Computed values

The reaction La* + TiF4(g) → [1 Ti in La's place, with 1 F adsorbed]* + LaF3(g) at a top La atom (originally bonded to 6 O) on pristine (0001) facet of h-La$_{2}$O$_{3}$ (1.20 nm² cell) was studied in RPBE//r2SCAN+rVV10 (remark: not checked against measurements), where its conversion reaction energy equals -0.05 eV.
the aqueous In(OH)$_{2}$(H$_{2}$O)-AsH$_{2}$ + OH⁻ reaction (In–As cleavage, InAs cluster model) (6 further explicit waters, etchant at 1 mol/L, hydrolysis) was studied in r2SCAN-D4/SMD//B3LYP-D4 (remark: this method missed its lab check; the change with temperature is unreliable; the metal has fewer neighbors than in many solids, so may react far more easily than its film; the metal may hold too few waters; ωB97M-V's barriers on metals are below measured ones), where its log10(k$_{Eyring}$/s⁻¹) per bond at 80 °C with 1 mol/L etchant equals -1.7.
Within G0W0@r2SCAN + r2SCAN relaxation energies, Bi$_\text{P}$ in ordered In$_{0.25}$Al$_{0.75}$P (P$\bar{4}$3m) (an ordered alloy) (remark: spin-orbit coupling matters here, and is left out; the host's gap may be too narrow; not converged with the cell's size; not checked against measurements) is found to have a (1+/0) CTL above the VBM of 0.29 eV.
Within r²SCAN, a Ga atom (bonded to 4 O; 3.94 Å from the defect) at interstitial H (charge +1; as a hydroxyl; nearest metals Ga at 2.3 Å, Ga at 2.4 Å, Ga at 2.6 Å, Ga at 3.3 Å and Ga at 3.3 Å) in amorphous gallium-zinc oxide (2:1 Ga:Zn) (remark: such values missed their lab check; a learned potential made the glass) is found to have a ⁷¹Ga quadrupole coupling C_Q (eQV_zz/h) of -12.9 MHz and a η$_{Q}$ of 0.26.
Within LAK on r2SCAN geometries, a Ga atom (bonded to 4 O; 2.71 Å from the defect) at an O vacancy (charge +2; the missing O was bonded to 3 Ga; nearest metals Ga at 1.4 Å, Ga at 2.0 Å, Ga at 2.3 Å, Ga at 2.7 Å and Ga at 3.3 Å) in amorphous-phase Ga$_{2}$O$_{3}$ (remark: such values missed their lab check; a learned potential made the glass) is found to have a ⁷¹Ga quadrupole coupling C_Q (eQV_zz/h) of -7.9 MHz.
Within DD-PBE0 on HSE06 geometries, a F$_\text{N}$-In$_\text{Ga}$ pair in wurtzite gallium(III) nitride (charge +1, spin 1/2, about Cs symmetry, nucleus: Ga with 4 N at 1.93 to 1.95 Å, 3.26 Å from the atom with the most spin, mean of 2 alike) (remark: this charge is never the stable one; the isotropic part lacks core polarization) is found to have an isotropic hyperfine parameter a(⁶⁹Ga) of 33.7 MHz and a b(⁶⁹Ga) (axial hf term, A∥ = a + 2b) of 2.16 MHz.
Within B3LYP-D4/C-PCM, Si(SiH$_{3}$)$_{3}$-Cl + OH⁻ (Si-Cl cleavage in water, cluster model of halogen-etched Si) (4 further explicit waters, etchant at 1 mol/L, associative path) (remark: this method missed its lab check; rough, as its top isn't a saddle) is found to have a Gibbs free energy increase at 25 °C between the two points that define the ωB97M-V barrier of 36.1 kJ/mol.
an O vacancy near the interface of HfO2 on Si(001) (2.7 Å into the amorphous HfO2 from interface 1, the upper (001) face of Si against HfO2, total charge 0, reaction: the O vacancy + H2 → 2 H on its cations) was studied in r²SCAN (remark: one path at one site in one model; the H2 is bound to the site; not checked against measurements), where its final-state energy relative to the isolated neutral site and gas-phase H$_{2}$ equals -1.52 eV.
Within ωB97M-V/SMD//B3LYP-D4, hydrolytic cleavage of the cadmium–tellurium bond of the CdTe model compound Cd(OH)(H$_{2}$O)$_{2}$-TeH by H2O in an aqueous medium (3 further explicit waters, in pure water, hydrolysis) (remark: this method missed its lab check; the metal has fewer neighbors than in many solids, so may react far more easily than its film; the metal may hold too few waters; ωB97M-V's barriers on metals are below measured ones) is found to have an effective activation Gibbs energy at 25 °C (maximum rise above the lowest preceding minimum, reactants included) of 58.3 kJ/mol and a log₁₀(k$_{TST}$/s⁻¹) per bond (pure H₂O, 25 °C) of 2.6.
C_i near the interface of nitrided SiO$_{2}$ with polar-face 4H-SiC (0.6 Å into the amorphous SiO2 from interface 2, the C face, (000-1), of 4H-SiC against nitrided SiO2, bonded to 1 C + 3 Si at charge +2, bonded to 1 C + 2 Si at charge -4, Fermi level at the VBM of 4H-SiC, against graphite) was studied in HSE (remark: one site in one model; includes a wider rearrangement of the stack; the defect moves or rebonds away from this site; not checked against measurements), where its ΔH$_{f}$ (q = -1) equals 5.40 eV.
Within LAK on r2SCAN geometries, an O atom (bonded to 1 In and 3 Zn; 2.69 Å from the defect) at an O vacancy with one H 2.0 Å away (charge -1; as H on metal; the missing O was bonded to 3 In and 1 Zn; the metals nearest to the vacant site are Zn at 1.5 Å, In at 2.0 Å, In at 2.3 Å, In at 2.8 Å and In at 3.0 Å) in amorphous indium-zinc oxide (1:1 In:Zn) (remark: such values missed their lab check; a learned potential made the glass; it may ionize in a larger cell; metals trap two of the electrons, and in HSE06 such forms are almost never as stable as charge +1) is found to have a ¹⁷O NMR quadrupolar coupling parameter C_Q of -0.93 MHz.
One impact of a neutral 50 eV Ar atom on H-terminated Si(111) with 5.2 H per nm² replaced by F (incident along the normal, aimed at a point 0.1 Å from the highest Si atom, on a line that passes 0.10 Å from H 1.5 Å above the top and 0.10 Å from Si at the top, slab at 0 K, depths below the host's highest atom, negative above it) was studied in r2SCAN molecular dynamics (remark: one trajectory, not a mean), where its E$_{kin}$ of the slab at 23.8 fs equals 18.90 eV, its E$_{kin}$ of the slab at 31.4 fs equals 30.53 eV, its E$_{kin}$ of the slab at 107 fs equals 4.64 eV, its E$_{kin}$ of the slab at 224 fs equals 3.18 eV, its E$_{kin}$ of the slab at 290 fs equals 2.52 eV and its E$_{kin}$ of the slab at 345.5 fs equals 3.46 eV.
The reaction Si-O + HBr → Si-Br + H-O of one molecule with one Si-O bond in SiO$_{2}$ (amorphous, ordinary density, from bond switching) (at one 1.64 Å bond picked for a low transition state, with the attacked Si bonded to 4 O, and the leaving O to 2 Si at an angle of 113° to the bond) was studied in r2SCAN+rVV10 (remark: the glass is a bond-switching model; the highest of 2 saddles; rough, as the saddle's unstable mode wasn't resolved), where its ZPE of the transition state minus that of the free gas and the empty glass equals 0.12 eV.
An ordered monolayer of the carboxylic acid C7HF5O2 (R-COOH → RCOO* + H*, R = pentafluorophenyl, H* on a surface anion) on pristine (0001) face of the α polymorph of Al$_{2}$O$_{3}$ was studied in r2SCAN+rVV10 on rev-vdW-DF2 geometries (remark: not checked against measurements; a small difference, which magnifies errors), where its differential reaction energy per molecule from 2.56 to 3.41 molecules/nm² (negative = favorable) equals -3.2 eV.
Within transition-state theory on ωB97M-V//r2SCAN+rVV10, the reaction AsH2C(CH3)3(g) + Cl* → AsHC(CH3)3* + HCl(g) (exchange with a surface group; the molecule's H atom bonds to the surface group's Cl atom, and the rest of the molecule stays on the surface) at a surface In atom on otherwise clean InP(111)A with the 2×2 reconstruction (a neighbouring P bears H, 1.80 nm² cell) (remark: not checked against measurements; the products lie above the transition state) is found to have a log₁₀ of the first-order rate constant for reaction from the adsorbed state, in s⁻¹, at 400 °C of 1.3, a log₁₀ of the first-order rate constant for reaction from the adsorbed state, in s⁻¹, at 550 °C of 3.4 and a log₁₀ of the first-order rate constant for reaction from the adsorbed state, in s⁻¹, at 700 °C of 4.9.
Within one-shot HSE06 on r2SCAN+rVV10 orbitals and geometries, an unsupported (111) nanosheet comprising 2 cationic layers of orthorhombic Pca21-Hf$_{0.5}$Zr$_{0.5}$O$_{2}$ (polar axis c, Hf and Zr in alternate planes, with 4 H2O taken up on each face and 1 × (H⁺ taken off on the positive face and H⁺ added on the negative face) per 45 Å² cell) (remark: not checked against measurements; some molecules are loosely bound and turn easily; sensitive to the arrangement of H; the k-mesh can miss a band edge) is found to have an E$_{ea}$ (positively polarised face) of 1.22 eV.